According to hybrid DFT (HSE06), WMoGa [I4mm] has a formation energy of 0.04 eV/atom.
At the AM05 level, β-Pt2Si shows a formation energy of -0.69 eV/atom. Measurements on Pt2Si (I4/mmm) find a formation enthalpy of -213 kJ/mol, or -0.737 eV/atom (298 K).